ScAuZnIn [F-43m], (110)-oriented surface, t_film = 7.0 Å; r2SCAN; average nearest-neighbor distance ⟨d_NN⟩ 2.807 Å; extent of the slab's atomic coordinates along the surface normal 5.457 Å; shortest interatomic distance 2.782 Å
La3NiInSbS6 [P1], middle pair; HSE06 (remark: not the ground state; doubtful: it includes the strain energy of another functional's geometry); energy change ΔE on forming the pair from isolated defects -2.691 eV
2H-tungsten disulphide, La dopant on a W site (La_W), 1 out of 8; r2SCAN+D3(BJ) (remark: doubtful: the moment doesn't fit the electron count, so bands are partly filled on this k-mesh); net μ_spin per cell 2.875 Bohr magnetons; highest spin moment of any atom 0.427 Bohr magnetons
SnSi3 [P-4m2], Al dopant on a Sn site (Al_Sn) (site 2 of 2), x_Al = 16.7%; r2SCAN+rVV10+SOC; calculated gap between the highest occupied and lowest unoccupied levels 0.000 eV
In7As2Sb5 [C2/m], Sn substituting for As, 1 in 6; PBEsol (remark: doubtful: it relaxed to a cell whose proportions differ from the given one's by over 8%); energy of substitution 0.36 eV
In4Al2P3As3 [R3]; PBE0; calculated bandgap 1.97 eV
TaPd2Zn, (110) film, about 8 Å thick; PBEsol; workfunction 4.58 eV
RbZnP [P-6m2], (11-20)-oriented surface, t_film = 6.1 Å; HSE06; ionization potential 3.92 eV
Zr2Zn3 [P4/mbm], (100) surface, 12.9 Å film; HSE06 (remark: doubtful: it includes the strain energy of another functional's geometry); specific surface energy 1.85 J/m2
SrIr2Si2 [I4/mmm], (100)-oriented surface, t_film = 4.1 Å; r2SCAN; specific surface energy 1.74 J/m2
MgNi3F8 [R-3m], sheet, 2 layers; OFR2; net magnetic moment μ 0.50 μB/atom
Sr5Bi3 [P63/mcm]; r2SCAN; electronic DOS in a window of about ±0.4 eV centered on the Fermi energy 0.269 states/eV per atom
BaPdAg2Ga4 [R-3m], (10-10)-oriented surface, t_film = 6.3 Å; r2SCAN; electronic DOS in a window of about ±0.2 eV centered on the Fermi energy 0.369 states/eV per atom
PdPtSi4 [Fdd2]; AM05 (remark: doubtful: it includes the strain energy of another functional's geometry); ΔE_mix vs. Pnnm PtSi2 and Pnnm PdSi2 -0.917 meV/atom
Pd4Ag5Sn3 [P3m1], In dopant on a Sn site (In_Sn) (next to 6 Ag and 6 Sn), 1 out of 12; PET-OMat-S (machine-learned potential); energy of substitution -0.21 eV
Ga2AsSb [Cm], Cd dopant on a Ga site (Cd_Ga) (site 8 of 8), 1 out of 24; HSE06; calculated largest eigenvalue gap in the neighborhood of the Fermi level 0.428 eV; calculated gap between the highest occupied and lowest unoccupied levels 0.000 eV; vs measured: undoped GaAs0.5Sb0.5 (alloy, F-43m): band gap = 0.81 eV
ThCr2Si2-type HoFe2Si2, (100)-oriented surface, t_film = 3.9 Å; v2-sregTM; electronic DOS in a window of about ±0.2 eV centered on the Fermi energy 1.179 states/eV per atom; spin polarisation in the vicinity of the Fermi level -34.31 %; highest spin moment of any atom 3.724 Bohr magnetons
TaNbC2 [P4/nmm], Ti dopant on a Nb site (Ti_Nb), 1 out of 8; r2SCAN; unit cell dimension a 3.158 Å; unit cell dimension c 8.917 Å; ⟨d_NN⟩ (dopant site, 6-fold coordination) 2.209 Å; per-atom volume change ΔV/V_0 -0.542 %
MnFe6Al5, (010)-cut slab, ~12 Å thick ({110} of the parent cubic lattice), outermost Al replaced by Ga; PBEsol+DMFT; calculated bandgap 0.00 eV
TiMo2S6 [Cm], vanadium dopant on a Mo site (site 2 of 2), 1 out of 6; rVV10; energy of substitution -0.05 eV
La8Zn [I4/mmm]; MACE-MPA-0 (machine-learned potential); ΔH_f -0.01 eV per atom
Ca2TaIr4Ga3 [C222], Hg substituting for Ga (4-fold site), 1 in 9; BLYP (remark: doubtful: it includes the strain energy of another functional's geometry); energy of substitution 1.51 eV
Ti3AgTe6 [R-3], (11-20)-oriented surface, t_film = 13.1 Å; N12 (remark: doubtful: it includes the strain energy of another functional's geometry); specific surface energy 0.34 J/m2
Ti3Al [P63/mmc], (10-10) surface, 19.7 Å film; r2SCAN; specific surface energy 2.24 J/m2